{"formula": "IrSr2O3", "sg": "Immm", "xc": "SevenNet-0 (machine-learned potential)", "B0 [GPa]": 98}
{"formula": "TaMnRuGa", "sg": "F-43m", "xc": "PBEsol", "B0 [GPa]": 242}
{"formula": "GaPd4La", "sg": "Cmmm", "xc": "PBEsol", "B0 [GPa]": 141}
{"formula": "Ca2Au3Bi", "sg": "P6/mmm", "xc": "PBEsol", "B0 [GPa]": 51}
{"formula": "ordered Hf0.5Zr0.5H2S2", "sg": "C2/m", "xc": "LDA", "B0 [GPa]": 27}
{"formula": "ScBi2AlO6", "sg": "P21/c", "xc": "MACE-MPA-0 (machine-learned potential)", "B0 [GPa]": 164}
{"formula": "GaNiRuV", "sg": "I-4m2", "xc": "PBEsol", "B0 [GPa]": 231}
{"formula": "Fe12Si3Ge", "sg": "Pm-3m", "xc": "SevenNet-0 (machine-learned potential)", "B0 [GPa]": 177}